Simulation summary

According to HSE, MnAlIn (#74) (remark: not the ground state) has a volume of 21.1 Å³ per atom.